First-principles data

| crystal | case | method | remark | width of a shear domain wall (Frenkel-Kontorova model) [nm] |
|---|---|---|---|---|
| a bilayer of MoSSe (Se-Mo-S from the bottom) on MoSSe (S-Mo-Se from the bottom) sliding from AbA BcB to AbA CaC stacking | at -4% biaxial strain, sites lettered from the bottom, anions in capitals | rev-vdW-DF2 | the same calculation in r2SCAN+rVV10 missed its lab check; sensitive to the choice of valence shells | 4.79 |